First-principles data

## Fe6GaSn in P-6m2, at 7.5 GPa
DFT-PBE results
mean density of states in a window of roughly ±0.2 eV centred on E$_F$: 0.555 states/eV per atom
spin polarization near the Fermi level: -27.37 %
maximum site-projected spin moment: 2.192 μB